First-principles data

| compound | space group | system | method | result |
|---|---|---|---|---|
| Ni3Sn | P6_3/mmc | - | r2SCAN+rVV10 | density of states within about 0.2 eV of the Fermi level 0.570 states/eV per atom; energy relative to the Pm-3m structure 2.15 meV/atom |
| η-AuSn4 | Ccce | (010) plane strained biaxially by -0.8% | HISS+SOC | density of states within about 0.2 eV of the Fermi level 0.358 states/eV per atom; energy relative to the unstrained cell 0.931 meV/atom; mean in-plane stress, positive in tension -0.773 GPa |
| Rh2In3 | P-3m1 | under 8 GPa pressure | r2SCAN | density of states within about 0.2 eV of the Fermi level 0.580 states/eV per atom |
| NbNiAl2 | Pmmn | on the lattice of NbNiCu2 | r2SCAN | density of states within about 0.2 eV of the Fermi level 0.598 states/eV per atom |
| NbB2 | Pmmn | in the WB2 lattice | r2SCAN+SOC | density of states within about 0.2 eV of the Fermi level 0.565 states/eV per atom |
| CoPt4Ni | P4/mmm | +1.5% axial strain in the [100] direction | LDA | density of states within about 0.2 eV of the Fermi level 1.431 states/eV per atom; spin polarisation near the Fermi level -30.66 %; largest spin moment on one atom 1.858 μB |
| TaPd2 | Immm | -0.75% axial strain in the [001] direction | r2SCAN+SOC | density of states within about 0.2 eV of the Fermi level 0.560 states/eV per atom; mean Fermi velocity 5.286 10⁵ m/s; energy relative to the unstrained cell 0.646 meV/atom; uniaxial stress, positive in tension -1.874 GPa |
| Pd5SnSe2 | I4/mmm | +3% biaxial strain in the (001) plane | r2SCAN+D3(BJ) | density of states within about 0.2 eV of the Fermi level 0.499 states/eV per atom; mean in-plane stress, positive in tension 2.721 GPa |
| Au4Sc | I4/m | - | optPBE-vdW | density of states within about 0.2 eV of the Fermi level 0.300 states/eV per atom |
| TaW2Mo3 | P4/mmm | - | MS-B86bl | density of states within about 0.2 eV of the Fermi level 0.482 states/eV per atom |
| CaV2Ga4 | I4/mmm | - | r2SCAN+rVV10 | density of states within about 0.2 eV of the Fermi level 0.584 states/eV per atom |
| CuSc2O | R3m | -1.5% biaxial strain in the (0001) plane | r2SCAN+rVV10 | density of states within about 0.2 eV of the Fermi level 0.686 states/eV per atom; mean Fermi velocity 2.342 10⁵ m/s; energy relative to the unstrained cell 4.468 meV/atom; mean in-plane stress, positive in tension -3.413 GPa |